Simulation summary

Within PBEsol, a (11-20) slab of NiCu2Al (space group R-3m, no. 166) (6.5 Å slab) is found to have a workfunction of 4.52 eV.
Within PBE, a (100) slab of Si3CGe2 (space group I-4m2, no. 119) (7.2 Å slab) is found to have a workfunction of 4.60 eV.